DFT results

According to GGA-PBEsol, Ag2PbZrS2Se2 in C2, No. 5 has an average distance from the Zr site to its 4 nearest neighbors of 2.486 Å.

At the HSE level, CsRbLi2ZrSe4 in P2, No. 3 shows an average distance from the Zr site to its 4 nearest neighbors of 2.511 Å.